Simulation summary

Task: estimate the PBEsol result for a neutral F interstitial in CuAu-ordered InGaSb2 (P-4m2) (32-atom cell).
Answer: maximum atomic displacement in the host lattice 0.038 Å